First-principles data

formula	system	functional	remark	isotropic hf interaction constant a of ⁶⁹Ga [MHz]	b(⁶⁹Ga) (axial hf term, A∥ = a + 2b) [MHz]
β-gallium oxide	In on the Ga site paired with Be on the Ga site (In<sub>Ga</sub>–Be<sub>Ga</sub>), charge +1, spin 1, on the Ga site with 4 O at a mean 1.84 Å and the Ga site with 6 O at a mean 2.00 Å, about C1 symmetry, nucleus: Ga with 6 O at 1.91 to 2.16 Å, 2.16 Å from the atom with the most spin	hybrid DFT (HSE06)	the isotropic part lacks core polarization	-17.1	-0.31
GaN (gallium nitride)	Mn on the Ga site (Mn<sub>Ga</sub>), charge +1, spin 3/2, about Cs symmetry, nucleus: Ga with 4 N at 1.93 to 2.00 Å, 3.21 Å from the atom with the most spin, mean of 2 alike	DD-PBE0 on HSE06 geometries	the isotropic part lacks core polarization	26.3	1.63